DFT results

Crystal & System & Theory & Remark & IR intensity loss per cell (equivalent single line of the same peak height) [km/mol] \\
\hline
amorphous InGaZnO₄ surface with 6.9 OH groups per nm² & loss peak (mostly the O-H stretch of hydrogen-bonded OH bonded to two Zn) in the infrared difference spectrum (after less before, reacting groups only, field normal to the surface, 20 cm-1 line width) of the step O-H* + O-WF5* → (O)2WF4* + HF (earlier: WF6 binds at O-H and loses F as HF), 1.2 nm² surface cell & r2SCAN+rVV10 & not checked against measurements; one small patch, and a learned potential made the glass; the product may have lower forms & 60 \\
low-cristobalite SiO₂(101) (single-silanol coverage: 4.9 nm⁻²) & loss peak (mostly the Si-O stretch of O bonded to Hf and Si) in the infrared difference spectrum (after less before, reacting groups only, field normal to the surface, 20 cm-1 line width) of the step Hf-O-H* + Zr(NMe2)4 → Hf-O-Zr(NMe2)3* + HNMe2 (earlier: HfCl4 binds at O-H and loses Cl as HCl, then H2O replaces the grafted group's Cl with OH, releasing HCl (three times)), 1.6 nm² surface cell & r2SCAN+rVV10 & not checked against measurements; the product may have lower forms & 130 \\